r²SCAN+rVV10 run on Hg₇Mg₈RhS₈Se₈ (R3m) finished: rigidity modulus = 16 GPa, Young's modulus = 43 GPa
r²SCAN run on Ni₄Pd (Immm) finished: rigidity modulus = 89 GPa, Young's modulus = 234 GPa
r²SCAN run on Al₁₉Sc₄Ti₃Zr₂ (P4/mmm) finished: rigidity modulus = 78 GPa, Young's modulus = 186 GPa
r²SCAN run on B₂O₂S₂Sr (Pbcn) finished: rigidity modulus = 17 GPa, Young's modulus = 44 GPa
r²SCAN+rVV10 run on TlCdCl3 (Pnma) finished: rigidity modulus = 12 GPa, Young's modulus = 32 GPa
r²SCAN+rVV10 run on N₇Sc₄Ta₂ (I4/mmm) finished: rigidity modulus = 151 GPa, Young's modulus = 375 GPa
r²SCAN run on IrMgOsV (P4mm) finished: rigidity modulus = 110 GPa, Young's modulus = 280 GPa
r²SCAN run on Ni₃O₂₀Ta₇ (Cmmm) finished: rigidity modulus = 99 GPa, Young's modulus = 258 GPa
r²SCAN run on CsLa₁₈O₂₇ (C2/m) finished: rigidity modulus = 12 GPa, Young's modulus = 33 GPa
r²SCAN run on O₁₃Sr₅V₃ (P6₃/m) finished: rigidity modulus = 32 GPa, Young's modulus = 84 GPa
GGA-PBEsol run on C₃Hf₄O (Pm-3m) finished: rigidity modulus = 189 GPa, Young's modulus = 453 GPa
r²SCAN+rVV10 run on BBe₆N₄O₄P (P-42m) finished: rigidity modulus = 204 GPa, Young's modulus = 482 GPa
r²SCAN run on AlGa₂InO₆ (P2₁/m) finished: rigidity modulus = 71 GPa, Young's modulus = 187 GPa
r²SCAN run on NbFe10Co16Ni8Ga13 (Pmm2) finished: rigidity modulus = 81 GPa, Young's modulus = 212 GPa
r²SCAN run on Hf₅NaSi₇Te₇Ti₂ (C2/c) finished: rigidity modulus = 19 GPa, Young's modulus = 47 GPa
r²SCAN run on GaIr₂ (P4/mmm) finished: rigidity modulus = 103 GPa, Young's modulus = 275 GPa